{"compound": "Ge5C3", "space_group": "P-43m", "method": "r2SCAN meta-GGA", "B0 [GPa]": 137}
{"compound": "Ca3CTe", "space_group": "Pm-3m, #221", "method": "revPBE+D3(BJ)", "B0 [GPa]": 52}
{"compound": "ordered Sn0.5Ge2.5N4", "space_group": "I-4, #82", "method": "MACE-MPA-0 (machine-learned potential)", "B0 [GPa]": 171}
{"compound": "MgZn4S4O", "space_group": "Imm2, #44", "method": "DFT (PBEsol)", "B0 [GPa]": 82}
{"compound": "ordered GaTe0.5Se0.5", "space_group": "P3m1, #156", "method": "PBE+D3(BJ)", "B0 [GPa]": 30}
{"compound": "PdNi2", "space_group": "P-3m1, #164", "method": "DFT (PBE)", "B0 [GPa]": 180}
{"compound": "ilmenite CdSnO3", "space_group": "R-3, #148", "observed": "CdSnO3 (phase not stated): bulk modulus = 185 GPa", "method": "DFT (PBE)", "B0 [GPa]": 128}
{"compound": "MnFe2Ni9", "space_group": "P4/mmm", "method": "MEAM (force field)", "B0 [GPa]": 182}
{"compound": "Ta3Nb", "space_group": "Cmmm", "method": "DFT (PBE)", "B0 [GPa]": 189}
{"compound": "ordered InP0.2As0.8", "space_group": "R3m, #160", "method": "PET-MAD-S 1.6 (machine-learned potential)", "B0 [GPa]": 57}
{"compound": "In6P4SbAs", "space_group": "C2, #5", "method": "GFN1-xTB (tight binding)", "B0 [GPa]": 58}
{"compound": "Ga2AlAsN2", "space_group": "Pm", "method": "PET-OMat-S (machine-learned potential)", "B0 [GPa]": 86}
{"compound": "PtPdSi", "space_group": "P-62m, #189", "method": "DFT (PBEsol)", "B0 [GPa]": 224}
{"compound": "Al4GaP4Sb", "space_group": "Cm", "method": "PET-MAD-S 1.6 (machine-learned potential)", "B0 [GPa]": 71}
{"compound": "In2Al5AsSbP5", "space_group": "Cm, #8", "method": "PET-MAD-S 1.6 (machine-learned potential)", "B0 [GPa]": 68}
{"compound": "CoPtGe2", "space_group": "Pmn21", "method": "MACE-MPA-0 (machine-learned potential)", "B0 [GPa]": 145}
{"compound": "AlGa3PAs2Sb", "space_group": "Cm", "method": "PET-OMat-S (machine-learned potential)", "B0 [GPa]": 59}
{"compound": "AlInN2", "space_group": "P-4m2", "method": "MACE-MPA-0 (machine-learned potential)", "B0 [GPa]": 156}
{"compound": "Li4Mg4AsP3", "space_group": "P-43m", "method": "DFT (PBEsol)", "B0 [GPa]": 54}
{"compound": "ordered InP0.75Sb0.25", "space_group": "P-43m, #215", "method": "GFN1-xTB (tight binding)", "B0 [GPa]": 62}
{"compound": "Cd2Al4Se7S", "space_group": "R3m, #160", "method": "PET-MAD-S 1.6 (machine-learned potential)", "B0 [GPa]": 74}
{"compound": "RbKBa6", "space_group": "P-6m2", "method": "DFT (PBEsol)", "B0 [GPa]": 7}
{"compound": "TiTaAl4", "space_group": "Amm2", "method": "SevenNet-l3i5 (machine-learned potential)", "B0 [GPa]": 126}
{"compound": "AsPI6", "space_group": "R3", "method": "r2SCAN+D3(BJ)", "B0 [GPa]": 8}
{"compound": "Mg2CuAuF6", "space_group": "Fm-3m, #225", "method": "PET-MAD-S 1.6 (machine-learned potential)", "B0 [GPa]": 96}
{"compound": "PbGeCSi", "space_group": "P3m1, #156", "method": "MACE-MPA-0 (machine-learned potential)", "B0 [GPa]": 66}
{"compound": "ZrRuV", "space_group": "P-62m, #189", "method": "PET-MAD-S 1.6 (machine-learned potential)", "B0 [GPa]": 146}
{"compound": "RbPb2AsBr2", "space_group": "P-6m2, #187", "method": "r2SCAN+rVV10", "B0 [GPa]": 32}
{"compound": "Al2In2Sb3As", "space_group": "Cmm2, #35", "method": "DFT (PBEsol)", "B0 [GPa]": 51}
{"compound": "CuHg3S4", "space_group": "Pmm2, #25", "method": "PET-MAD-S 1.6 (machine-learned potential)", "B0 [GPa]": 59}
{"compound": "ordered TiSi0.5Ge0.5", "space_group": "Pmn2_1, #31", "method": "MACE-MPA-0 (machine-learned potential)", "B0 [GPa]": 146}
{"compound": "InGaSeTe", "space_group": "R3m, #160", "method": "PBE+D3(BJ)", "B0 [GPa]": 27}